Calculated properties

Calculations on As4 Fe3 Zn3 (Cm) with r²SCAN+rVV10 yield a density of 5.96 g/cm^3, an energy relative to competing phases of 129 meV/atom, an atomisation energy per atom of 3.23 eV per atom and a total density of states (TDOS) at E_F of 0.11 per eV per atom.
Calculations on CoMnO2(BO3) (P21/c) with r²SCAN+U yield a largest atomic magnetic moment of 2.57 μ_B, a saturation magnetization of 0.52 T and a magnetic energy difference ΔE = E_other − E_FM (lowest-energy other order) of 25 meV per magnetic atom.